First-principles data

Compound  Theory  Atomic charge of Nb in the first reactant from Hirshfeld population analysis [e]  Length of the reacting I–H bond in the second reactant [Å]  I–H Mayer bond order in the second reactant (reacting bond)  q_Hirshfeld(I) in reactant 2 [e]
gas-phase oxidative addition NbCp(CO)3 + HI → NbHCpI(CO)3  ωB97X-D3(BJ)  0.40  1.61  0.99  -0.06